Computed values

HSE gives a defect pair of a C-on-Si antisite and an O atom occupying a C lattice site in 3C-silicon carbide in F-43m (3C polytype, charge +1, spin 1/2, about C3v symmetry, nucleus: Si with 4 C at 1.87 to 1.94 Å, 3.05 Å from the atom with the most spin, mean of 6 alike) (remark: the isotropic part lacks core polarization) a smallest-magnitude principal value of the ²⁹Si hyperfine tensor of -11.8 MHz, an intermediate-magnitude principal value of the ²⁹Si hyperfine tensor of -12.4 MHz and a ²⁹Si principal hyperfine coupling constant of largest magnitude of -18.4 MHz.
HSE predicts that a defect pair of an In substitutional and a Pt substitutional in silicon-I (charge 0, spin 1/2, about Cs symmetry, nucleus: Si with 4 Si at 2.36 Å, 7.85 Å from the atom with the most spin, mean of 2 alike) (remark: the isotropic part lacks core polarization) has a smallest-magnitude principal value of the ²⁹Si hyperfine tensor of -8.39 MHz, an intermediate-magnitude principal value of the ²⁹Si hyperfine tensor of -8.73 MHz and a ²⁹Si principal hyperfine coupling constant of largest magnitude of -15.5 MHz.